First-principles data

Crystal; Case; Theory; Remark; Result
amorphous indium-gallium oxide (3:1 In:Ga); "O atom (bonded to 2 In and 1 Ga; 3.20 Å from the defect) at an O vacancy (charge 0; the missing O was bonded to 1 In and 2 Ga; nearest metals Ga at 1.5 Å, In at 1.9 Å, Ga at 2.4 Å, Ga at 2.7 Å and Ga at 3.5 Å)"; r²SCAN; "such values missed their lab check; a learned potential made the glass"; "¹⁷O quadrupolar coupling constant C_Q -5.04 MHz; quadrupolar asymmetry 0.62"
amorphous In-Ga-Zn-O (In:Ga:Zn = 3:1:2); "O atom (of a hydroxyl; neighbours In at 2.20 Å (which has 6 O), In at 2.20 Å (4 O), In at 2.25 Å (6 O); H at 0.999 Å; 1.0 Å from the defect) at an O vacancy holding two H (charge +2; as one H on metal and a hydroxyl; the missing O was bonded to 2 In, 1 Ga and 1 Zn; nearest metals In at 2.0 Å, In at 2.2 Å, Ga at 2.2 Å, Zn at 2.9 Å and Ga at 3.4 Å)"; r²SCAN; "such values missed their lab check; a learned potential made the glass"; "¹⁷O quadrupolar coupling constant C_Q -4.44 MHz; quadrupolar asymmetry 0.54"
glassy InGaZnO4; O atom (bonded to 2 In and 1 Ga at 1.82 to 2.15 Å), defect-free, quenched sample 4; HSE06 on r2SCAN geometries; "such values missed their lab check; a learned potential made the glass"; ¹⁷O quadrupolar coupling constant C_Q 5.24 MHz
amorphous In-Ga-Zn-O (In:Ga:Zn = 2:1:1); O atom (bonded to 3 In at 2.07 to 2.17 Å), defect-free, quenched sample 2; r2SCAN with semicore states; "such values missed their lab check; a learned potential made the glass"; ¹⁷O quadrupolar coupling constant C_Q 4.04 MHz
amorphous indium-zinc oxide (5:1 In:Zn); "O atom (bonded to 4 In; 3.13 Å from the defect) at an O vacancy holding one H (charge +1; as H on metal; the missing O was bonded to 4 In and 1 Zn; nearest metals Zn at 1.9 Å, In at 2.4 Å, In at 2.6 Å, In at 2.8 Å and In at 2.8 Å)"; LAK on r2SCAN geometries; "such values missed their lab check; a learned potential made the glass"; ¹⁷O quadrupolar coupling constant C_Q 1.10 MHz
amorphous Ga2O3; "O atom (neighbours Ga at 1.87 Å (which has 4 O), Ga at 1.89 Å (4 O), Ga at 1.90 Å (5 O); 2.65 Å from the defect) at an O vacancy (charge 0; the missing O was bonded to 3 Ga; nearest metals Ga at 1.5 Å, Ga at 1.6 Å, Ga at 2.5 Å, Ga at 3.3 Å and Ga at 3.3 Å)"; HSE06 on r2SCAN geometries; "such values missed their lab check; a learned potential made the glass"; "¹⁷O quadrupolar coupling constant C_Q 6.29 MHz; quadrupolar asymmetry 0.70"
amorphous indium-gallium oxide (1:1 In:Ga); O atom (bonded to 3 In and 1 Ga at 2.11 to 2.20 Å), defect-free, quenched sample 2; r2SCAN with semicore states; "such values missed their lab check; a learned potential made the glass"; ¹⁷O quadrupolar coupling constant C_Q -2.52 MHz
amorphous indium-zinc oxide (2:1 In:Zn); O atom (bonded to 1 In and 3 Zn at 1.93 to 2.22 Å), defect-free, quenched sample 1; LAK on r2SCAN geometries; "such values missed their lab check; a learned potential made the glass"; ¹⁷O quadrupolar coupling constant C_Q -2.31 MHz
amorphous indium-gallium oxide (2:1 In:Ga); O atom (bonded to 2 In and 1 Ga at 2.04 to 2.16 Å), defect-free, quenched sample 1; HSE06 on r2SCAN geometries; "such values missed their lab check; a learned potential made the glass"; ¹⁷O quadrupolar coupling constant C_Q 4.04 MHz
amorphous In-Ga-Zn-O (In:Ga:Zn = 3:1:1); "O atom (bonded to 3 In and 1 Ga; to 2 In and 2 Zn without the defect; 3.56 Å from the defect) at interstitial H (charge -1; as a hydroxyl; nearest metals In at 2.5 Å, In at 2.6 Å, In at 2.7 Å, Zn at 2.8 Å and In at 2.8 Å)"; LAK on r2SCAN geometries; "such values missed their lab check; a learned potential made the glass; metals trap two of the electrons, and in HSE06 such forms are almost never as stable as charge +1; includes a lasting rearrangement of the glass"; ¹⁷O quadrupolar coupling constant C_Q -2.04 MHz
amorphous In-Ga-Zn oxide (In:Ga:Zn = 2:1:2); "O atom (bonded to 1 In, 1 Ga and 2 Zn; 2.96 Å from the defect) at an O vacancy holding one H (charge +1; as H on metal; the missing O was bonded to 2 In, 1 Ga and 1 Zn; nearest metals Zn at 1.9 Å, In at 2.2 Å, Ga at 2.4 Å, In at 2.6 Å and Zn at 3.1 Å)"; LAK on r2SCAN geometries; "such values missed their lab check; a learned potential made the glass"; ¹⁷O quadrupolar coupling constant C_Q -1.27 MHz
amorphous In-Ga-Zn-O (In:Ga:Zn = 10:1:1); "O atom (bonded to 4 In; 3.09 Å from the defect) at interstitial H (charge +1; as a hydroxyl; nearest metals In at 2.6 Å, In at 2.7 Å, In at 2.8 Å, Ga at 3.0 Å and In at 3.2 Å)"; LAK on r2SCAN geometries; "such values missed their lab check; a learned potential made the glass"; ¹⁷O quadrupolar coupling constant C_Q 2.13 MHz
amorphous gallium-zinc oxide (5:1 Ga:Zn); "O atom (bonded to 3 Ga; 3.68 Å from the defect) at interstitial H (charge -1; as H on metal; nearest metals Ga at 1.5 Å, Ga at 1.8 Å, Ga at 3.0 Å, Ga at 3.1 Å and Ga at 3.2 Å)"; r²SCAN; "such values missed their lab check; a learned potential made the glass; usually not the lowest form at this charge"; "¹⁷O quadrupolar coupling constant C_Q 6.11 MHz; quadrupolar asymmetry 0.30"
amorphous In-Ga-Zn-O (In:Ga:Zn = 4:2:3); "O atom (bonded to 1 In and 2 Ga; 2.03 Å from the defect) at interstitial H (charge -1; as a hydroxyl; nearest metals Zn at 2.6 Å, In at 2.6 Å, In at 2.7 Å, Ga at 2.8 Å and Ga at 3.1 Å)"; HSE06 on r2SCAN geometries; "such values missed their lab check; a learned potential made the glass; it may ionize in a larger cell; metals trap two of the electrons, and in HSE06 such forms are almost never as stable as charge +1"; ¹⁷O quadrupolar coupling constant C_Q -4.57 MHz
amorphous In-Ga oxide (In:Ga = 1:2); "O atom (bonded to 2 In and 2 Ga; 2.51 Å from the defect) at an O vacancy (charge 0; the missing O was bonded to 1 In and 2 Ga; nearest metals Ga at 1.6 Å, Ga at 1.7 Å, In at 2.2 Å, In at 3.3 Å and Ga at 3.5 Å)"; HSE06 on r2SCAN geometries; "such values missed their lab check; a learned potential made the glass"; ¹⁷O quadrupolar coupling constant C_Q 2.73 MHz
amorphous In-Ga-Zn-O (In:Ga:Zn = 5:1:3); "O atom (bonded to 2 In, 1 Ga and 1 Zn; 2.54 Å from the defect) at interstitial H (charge -1; as H on metal; nearest metals In at 1.8 Å, Ga at 2.0 Å, Ga at 2.6 Å, Zn at 2.8 Å and In at 3.4 Å)"; r²SCAN; "such values missed their lab check; a learned potential made the glass; usually not the lowest form at this charge"; "¹⁷O quadrupolar coupling constant C_Q 2.62 MHz; quadrupolar asymmetry 0.39"
amorphous In-Ga-Zn-O (In:Ga:Zn = 1:1:4); O atom (bonded to 1 In and 3 Zn at 1.94 to 2.13 Å), defect-free, quenched sample 1; HSE06 on r2SCAN geometries; "such values missed their lab check; a learned potential made the glass"; ¹⁷O quadrupolar coupling constant C_Q 3.84 MHz
amorphous In-Ga-Zn-O (In:Ga:Zn = 2:2:1); O atom (bonded to 2 In and 1 Ga at 1.90 to 2.10 Å), defect-free, quenched sample 5; HSE06 on r2SCAN geometries; "such values missed their lab check; a learned potential made the glass"; ¹⁷O quadrupolar coupling constant C_Q 5.09 MHz
amorphous In-Ga-Zn oxide (In:Ga:Zn = 5:1:6); "O atom (bonded to 1 In and 3 Zn; 2.70 Å from the defect) at interstitial H (charge -1; as a hydroxyl; nearest metals Zn at 2.4 Å, Zn at 2.5 Å, In at 2.6 Å, In at 2.6 Å and In at 3.1 Å)"; LAK on r2SCAN geometries; "such values missed their lab check; a learned potential made the glass; it may ionize in a larger cell; metals trap two of the electrons, and in HSE06 such forms are almost never as stable as charge +1; includes a lasting rearrangement of the glass"; ¹⁷O quadrupolar coupling constant C_Q -1.77 MHz
amorphous indium-zinc oxide (1:1 In:Zn); "O atom (bonded to 3 In and 1 Zn; 4.00 Å from the defect) at an O vacancy (charge +2; the missing O was bonded to 3 In; nearest metals In at 1.9 Å, In at 2.1 Å, In at 2.6 Å, Zn at 2.9 Å and Zn at 3.3 Å)"; HSE06 on r2SCAN geometries; "such values missed their lab check; a learned potential made the glass"; ¹⁷O quadrupolar coupling constant C_Q -2.23 MHz
amorphous In-Ga-Zn-O (In:Ga:Zn = 1:4:1); "O atom (bonded to 2 Ga and 2 Zn; 2.66 Å from the defect) at an O vacancy holding one H (charge -1; as H on metal; the missing O was bonded to 3 Ga; nearest metals Ga at 1.8 Å, Ga at 2.0 Å, Ga at 2.3 Å, In at 2.8 Å and Ga at 2.9 Å)"; r²SCAN; "such values missed their lab check; a learned potential made the glass; metals trap two of the electrons, and in HSE06 such forms are almost never as stable as charge +1; includes a lasting rearrangement of the glass"; "¹⁷O quadrupolar coupling constant C_Q -3.33 MHz; quadrupolar asymmetry 0.79"
amorphous In-Ga-Zn-O (In:Ga:Zn = 2:1:3); "O atom (bonded to 2 In and 2 Zn; 3.21 Å from the defect) at interstitial H (charge +1; as a hydroxyl; nearest metals Zn at 2.3 Å, Zn at 2.4 Å, Ga at 2.5 Å, In at 2.9 Å and In at 2.9 Å)"; LAK on r2SCAN geometries; "such values missed their lab check; a learned potential made the glass"; ¹⁷O quadrupolar coupling constant C_Q -1.31 MHz
amorphous In-Ga-Zn-O (In:Ga:Zn = 2:3:1); "O atom (bonded to 2 In and 2 Ga; 3.84 Å from the defect) at an O vacancy holding one H (charge -1; as H on metal; the missing O was bonded to 1 In and 2 Ga; nearest metals Ga at 1.8 Å, Ga at 1.8 Å, In at 2.1 Å, Ga at 3.6 Å and Ga at 3.6 Å)"; HSE06 on r2SCAN geometries; "such values missed their lab check; a learned potential made the glass; it may ionize in a larger cell; metals trap two of the electrons, and in HSE06 such forms are almost never as stable as charge +1"; ¹⁷O quadrupolar coupling constant C_Q -2.29 MHz
amorphous In-Ga-Zn-O (In:Ga:Zn = 1:1:2); "O atom (bonded to 2 In and 1 Ga; 2.96 Å from the defect) at an O vacancy (charge 0; the missing O was bonded to 1 In, 1 Ga and 2 Zn; nearest metals Zn at 1.6 Å, Zn at 1.7 Å, In at 2.1 Å, Ga at 2.9 Å and Ga at 3.7 Å)"; LAK on r2SCAN geometries; "such values missed their lab check; a learned potential made the glass; includes a lasting rearrangement of the glass; the sign means little, as η is near 1"; ¹⁷O quadrupolar coupling constant C_Q 3.88 MHz